[DFT-r2SCAN] SiGe(001) slab (C2/c, monoclinic), 13.9 Å slab, dangling bonds saturated with H: CBM depth below vacuum = 3.68 eV
[SevenNet-0 (machine-learned potential)] hcp Cd(0001) slab, 10.6 Å thick layer: surface formation energy = 0.31 J m-2; vs observed: Cd (phase not stated): mean surface energy 0.675 J/m² (563 to 573 K)
[LAK] LiH(110) slab (Fm-3m, cubic), 18.3 Å thick layer: CBM depth below vacuum = 0.89 eV
[DFT (LDA)] TlVO3 (Pbcm, orthorhombic), N at the O position (site 3 of 3), on 1 of 24 sublattice sites (remark: doubtful: it includes the strain energy of another functional's geometry): substitutional energy = 4.65 eV
[r2SCAN+D3(BJ)] tetragonal Na3SbS4 (P-421c): electron effective mass m* = 0.91 m0
[DFT-PBEsol] MgZn4O5 (Imm2, orthorhombic), Fe at the Zn position (site 1 of 2), dopant: Fe, 25%: a-axis lattice constant = 3.185 Å, b = 16.24 Å, c = 4.576 Å, average distance from the impurity site to the 4 nearest atoms = 1.979 Å, relative variation of the volume per atom = 0.311 %
[DFT-PBE] ZrSi2 (Cmcm), (001) surface, 9.2 Å film: mean nearest-neighbor separation = 2.540 Å, film thickness (nucleus to nucleus) = 7.608 Å, minimum distance between any two atoms = 2.371 Å
[DFT (LDA)] GaAlN2 (P3m1) (remark: doubtful: it includes the strain energy of another functional's geometry): formation energy = -1.29 eV atom⁻¹
[PET-MAD-S 1.6+D3(BJ) (machine-learned potential)] In6Ga6AsP2Sb9 (P1, triclinic): isotropic aggregate VP = 3.967 km/s, transverse sound velocity vt of the polycrystalline aggregate = 2.211 km/s, Debye temperature from elastic wave velocities = 238.0 K
[SevenNet-l3i5 (machine-learned potential)] Sn3Si4Ge7 (I-4m2, tetragonal), neutral Sn vacancy (site 2 of 2), 28-atom supercell, referenced to the pure elements: defect formation enthalpy ΔHf = 1.84 eV
[DFT-PBEsol] RbKTiCl6 (F-43m): formation energy = -1.89 eV atom⁻¹
[DFT-PBEsol] Li5TaO5 (C2/m, monoclinic), neutral Li vacancy (site 1 of 3), 33-site supercell: net spin magnetic moment per cell = 0.998 Bohr magnetons, maximum spin magnetic moment on a single atom = 0.114 Bohr magnetons